Q: What does HSE06 give for the As_Si-C_i complex in diamond cubic Si (Fd-3m, #227) (charge 0, spin 1/2, about Cs symmetry, nucleus: Si with 1 C at 1.85 Å and 3 Si at 2.35 to 2.44 Å, 1.85 Å from the atom with the most spin) (remark: sensitive to the k-mesh; the isotropic part lacks core polarization)?
A: The principal ²⁹Si hyperfine value (smallest in size) is 32.0 MHz, the principal ²⁹Si hyperfine value (middle in size) is 34.5 MHz and the principal ²⁹Si hyperfine value (largest in size) is 34.6 MHz.

Q: What does HSE06 give for the O_i-O_i complex in 4H-SiC (4H polytype, charge -1, spin 1/2, about C1 symmetry, nucleus: Si with 4 C at 1.86 to 1.90 Å, 1.86 Å from the atom with the most spin) (remark: this charge is never the stable one; the isotropic part lacks core polarization)?
A: The principal ²⁹Si hyperfine value (smallest in size) is 10.1 MHz, the principal ²⁹Si hyperfine value (middle in size) is 16.1 MHz and the principal ²⁹Si hyperfine value (largest in size) is 16.5 MHz.

Q: What does HSE06 give for interstitial Si in beta-Si3N4 (P63/m) (charge -1, spin 1/2, about Cs symmetry, nucleus: Si with 4 N at 1.83 to 1.84 Å and 1 Si at 2.28 Å, 2.28 Å from the atom with the most spin) (remark: the isotropic part lacks core polarization)?
A: The principal ²⁹Si hyperfine value (smallest in size) is 20.0 MHz, the principal ²⁹Si hyperfine value (middle in size) is 20.2 MHz and the principal ²⁹Si hyperfine value (largest in size) is 22.4 MHz.